DFT results

DFT (r2SCAN) run on Hf2ZrC3 (Immm) finished: near-Fermi-level density of states (DOS, window half-width ≈ 0.2 eV) = 0.122 states/eV per atom